First-principles data

free-standing ZrO2 slab (parent phase: antipolar orthorhombic Pbca, orientation: (100), cation layers: 6), O exchanged for NH on both surfaces at 2 per 27 Å² each, indexed to lattice parameters 10.1, 5.3 and 5.1 Å by r²SCAN+rVV10 (remark: not checked against measurements) => average M–NH2 bond length for surface NH2 coordinated to 2 cations 2.29 angstrom, average Bader charge on surface NH2 groups coordinated to 2 metal atoms -0.62 e, mean bond length of surface oxygen with 2 cation neighbours 2.01 angstrom, average net atomic charge (Bader) of surface oxygen with 2 cation neighbors -1.28 e, mean bond length of surface oxygen with 4 cation neighbours 2.22 angstrom, average net atomic charge (Bader) of surface oxygen with 4 cation neighbors -1.38 e
c-CeO2(100) (fluorite, Fm-3m, free-standing slab, 6 cation layers), NH3 coverage of 1 per 29 Å² on each side by r²SCAN+rVV10 (remark: not checked against measurements) => average M–NH2 bond length for surface NH2 coordinated to 2 cations 2.47 angstrom, average Bader charge on surface NH2 groups coordinated to 2 metal atoms -0.54 e, mean bond length of surface oxygen with 2 cation neighbours 2.12 angstrom, average net atomic charge (Bader) of surface oxygen with 2 cation neighbors -1.07 e, mean bond length of surface oxygen with 4 cation neighbours 2.40 angstrom, average net atomic charge (Bader) of surface oxygen with 4 cation neighbors -1.22 e